Computed values

Formula, Symmetry, Theory, Energy of mixing from La2TiZnAs2O2 and La2TiZnBi2O2 in the P-4m2 structure [meV/atom]
La2TiZnBiAsO2, I2_12_12_1, SevenNet-l3i5 (machine-learned potential), -1.935